DFT results

compound	theory	areal binding energy [meV Å⁻²]	separation between the two sheets [Å]	interface dipole energy [eV]
1L-BN/1L-ZrSeS	r2SCAN+rVV10	15.1	3.36	-0.168